{"formula": "Cu₂PdTi", "sg": "Pmmn, No. 59", "xc": "DFT-r2SCAN", "enthalpy of formation [eV atom⁻¹]": -0.31}
{"formula": "Sr16Co7ScNb8O48", "sg": "Fm-3m", "xc": "r2SCAN+U", "enthalpy of formation [eV atom⁻¹]": -2.88}